Calculated properties

AlGaIn2As3P in Cm | r²SCAN (remark: doubtful: it includes the strain energy of another functional's geometry) | mixing energy relative to In2GaAlAs4 and In2GaAlP4 in the Cm structure: 5.155 meV/atom